Calculated properties

crystal	space group	method	crystal density [g/cm^3]	avg. NN distance rNN [Å]	a-axis lattice constant [Å]	c-axis length [Å]	mean distance d_avg of the 4 nearest atoms from the Tl site [Å]
rhombohedral AlTl₃In₃As₇	R3m	DFT (PBEsol)	6.340	2.613	4.305	73.87	2.670